Simulation summary

PtAl4 in R-3m by r²SCAN -> electrical resistivity at 300 K 7 μΩ·cm
RhCuAl₂ in Fm-3m, #225 by PBEsol -> electrical resistivity at 300 K 12 μΩ·cm
Lu₂InS in R-3m, #166 by PBEsol -> electrical resistivity at 300 K 25 μΩ·cm
CaY₂InO in P4/mmm, #123 by PBEsol -> electrical resistivity at 300 K 26 μΩ·cm